First-principles data

When Ti3VC2N2 in R3m is calculated with revPBE (remark: doubtful: it includes the strain energy of another functional's geometry), the formation enthalpy is -1.07 eV/atom.